First-principles data

formula & space group & case & theory & result \\
\hline
iridium nickel silicide IrNi3Si8 & #166 & -1.2% equibiaxial strain in (0001) & GFN1-xTB (tight binding) & volume 15.2 Å³/atom \\
intermetallic PtNiCu2 & #12 & -1.5% equibiaxial strain in (010) & DFT (PBE) & longest distance from Ni to its first shell of neighbours 2.711 Å; strain normal to the (010) plane 1.344 % \\